Crystal; Symmetry; Case; Functional; Remark; Result
LiPr₂(CN₂)₂F₃; No. 15; neutral F vacancy defect, 8f position, fractional coordinates 0.19, 0.12, 0.37, fluorine-rich environment; r2SCAN; -; "defect formation energy (no ionic relaxation) 6.56 eV; change in net magnetisation with 4f moments omitted 1 Bohr magnetons"
ordered Sc₀.₂₅Al₀.₇₅N; No. 8; neutral Sc vacancy defect, μ_Sc at the Sc-rich limit; r2SCAN; -; "defect formation energy (no ionic relaxation) 9.98 eV; change in total magnetization 1 Bohr magnetons"
Cr₂Al; No. 139; neutral Cr vacancy defect, μ_Cr at the Cr-rich limit; r2SCAN; -; "defect formation energy (no ionic relaxation) 1.99 eV; change in total magnetization 3.3 Bohr magnetons"
spinel ZnGa₂O₄; No. 227; neutral O vacancy defect, μ_O at the O-rich limit; r2SCAN; -; "defect formation energy (no ionic relaxation) 5.53 eV; change in total magnetization 0.0 Bohr magnetons"
CaCuF4; I4/mcm; neutral Ca vacancy, Ca-rich; r2SCAN; -; "defect formation energy (no ionic relaxation) 13.69 eV; change in total magnetization 0.0 Bohr magnetons"
BaAl₄O₇; No. 62; neutral Ba vacancy defect, μ_Ba at the Ba-rich limit; r2SCAN; -; "defect formation energy (no ionic relaxation) 12.05 eV; change in total magnetization 2 Bohr magnetons"
Mg2Ir5GaB2; P4/mbm; neutral B vacancy, B-rich; r2SCAN; -; "defect formation energy (no ionic relaxation) 2.38 eV; change in total magnetization 0.0 Bohr magnetons"
MoTe₂; No. 187; neutral Mo vacancy defect, lattice site 1a (0 0 0), μ_Mo at the Mo-rich limit; r2SCAN+rVV10; -; "defect formation energy (no ionic relaxation) 4.03 eV; change in total magnetization 2 Bohr magnetons"
Ta₄Ni₂N; No. 227; neutral Ni vacancy defect, μ_Ni at the Ni-rich limit; r2SCAN; -; "defect formation energy (no ionic relaxation) 2.32 eV; change in total magnetization 0.0 Bohr magnetons"
TaWMn₄; No. 164; neutral W vacancy defect, μ_W at the W-rich limit; r2SCAN; ends as Mn on W's site beside a vacancy of Mn; "defect formation energy (no ionic relaxation) 3.57 eV; change in total magnetization 0.3 Bohr magnetons"
Ba₃Ta₆Si₄O₂₆; No. 189; neutral Ta vacancy defect, μ_Ta at the Ta-rich limit; r2SCAN; -; "defect formation energy (no ionic relaxation) 21.12 eV; change in total magnetization 1 Bohr magnetons"
TaPNCl₇; No. 14; neutral N vacancy defect, μ_N at the N-rich limit; r2SCAN+rVV10; -; "defect formation energy (no ionic relaxation) 2.87 eV; change in total magnetization 1 Bohr magnetons"
Cu₂ZnSiS₄; No. 31; neutral Si vacancy defect, μ_Si at the Si-rich limit; r2SCAN; -; defect formation energy (no ionic relaxation) 4.91 eV
orthorhombic CuGeO₃; No. 51; neutral Ge vacancy defect, μ_Ge at the Ge-rich limit; r2SCAN+rVV10; -; defect formation energy (no ionic relaxation) 10.77 eV
CuSi2P3; Imm2; neutral P vacancy, site 2b at 0 0.5 0.25, P-rich; r2SCAN; -; "defect formation energy (no ionic relaxation) 2.77 eV; change in total magnetization 0.0 Bohr magnetons"
CoNb₃S₆; No. 182; neutral Co vacancy defect, μ_Co at the Co-rich limit; r2SCAN; -; "defect formation energy (no ionic relaxation) 1.16 eV; change in total magnetization 1.9 Bohr magnetons"
orthorhombic BaGeO₃; -; neutral O vacancy defect, lattice site 4a (0.24 0.62 0.68), μ_O at the O-rich limit; r2SCAN; -; "defect formation energy (no ionic relaxation) 4.10 eV; change in total magnetization 0.0 Bohr magnetons"
YRh₂B₂C; No. 139; neutral C vacancy defect, μ_C at the C-rich limit; r2SCAN; -; "defect formation energy (no ionic relaxation) 0.67 eV; change in total magnetization 0.0 Bohr magnetons"
Ba2Mg3F10; C2/m; neutral Ba vacancy, site 4i at 0.11 0 0.72, Ba-rich; r2SCAN; -; defect formation energy (no ionic relaxation) 15.74 eV
BaMnAsF; No. 129; neutral F vacancy defect, μ_F at the F-rich limit; r2SCAN; -; "defect formation energy (no ionic relaxation) 6.52 eV; change in total magnetization 1 Bohr magnetons"
dolomite-type CaSn(BO₃)₂; -; neutral Sn vacancy defect, μ_Sn at the Sn-rich limit; r2SCAN; -; "defect formation energy (no ionic relaxation) 13.26 eV; change in total magnetization 2 Bohr magnetons"
wolframite-type MgWO4; P2/c; neutral W vacancy, W-rich; r2SCAN; -; "defect formation energy (no ionic relaxation) 19.53 eV; change in total magnetization 0.0 Bohr magnetons"
La₆Ge₂PS₃; No. 12; neutral Ge vacancy defect, μ_Ge at the Ge-rich limit; r2SCAN+rVV10; -; defect formation energy (no ionic relaxation) 2.52 eV
Y₃ScCu₄; No. 123; neutral Cu vacancy defect, 2h site at (0.5, 0.5, 0.13), Cu-rich conditions; r2SCAN; -; "defect formation energy (no ionic relaxation) 1.03 eV; change in total magnetization 0.0 Bohr magnetons"